Simulation summary

A Ga atom (bonded to 5 O at 1.87 to 1.97 Å) in amorphous Ga₂O₃ (undefected host, quenched structure no. 8) was studied in r²SCAN (remark: such values missed their lab check; a learned potential made the glass), where its nuclear quadrupole coupling constant C_Q of ⁷¹Ga equals -10.9 MHz and its η_Q equals 0.38.
A Ga atom (bonded to 4 O; to 5 O without the defect; 3.42 Å from the defect) at an O vacancy (charge +2; the missing O was bonded to 2 Ga and 1 Zn; nearest metals Ga at 2.3 Å, Ga at 2.5 Å, Ga at 2.6 Å, Zn at 3.1 Å and Ga at 3.4 Å) in amorphous Ga-Zn oxide (Ga:Zn = 2:1) was studied in r²SCAN (remark: such values missed their lab check; a learned potential made the glass), where its nuclear quadrupole coupling constant C_Q of ⁷¹Ga equals 13.9 MHz and its η_Q equals 0.75.
A Ga atom (bonded to 4 O at 1.82 to 1.94 Å) in amorphous ternary oxide containing indium and gallium in a mole ratio of 1 to 5 (undefected host, quenched structure no. 8) was studied in HSE06 on r2SCAN geometries (remark: such values missed their lab check; a learned potential made the glass), where its nuclear quadrupole coupling constant C_Q of ⁷¹Ga equals 15.9 MHz.
A Ga atom (bonded to 4 O; 3.64 Å from the defect) at an O vacancy holding one H (charge -1; as H on metal; the missing O was bonded to 1 In and 2 Ga; nearest metals In at 1.7 Å, Ga at 1.9 Å, Ga at 1.9 Å, Ga at 3.2 Å and Ga at 3.6 Å) in amorphous In-Ga-Zn oxide (In:Ga:Zn = 1:4:1) was studied in HSE06 on r2SCAN geometries (remark: such values missed their lab check; a learned potential made the glass; metals trap two of the electrons, and in HSE06 such forms are almost never as stable as charge +1), where its nuclear quadrupole coupling constant C_Q of ⁷¹Ga equals -18.9 MHz.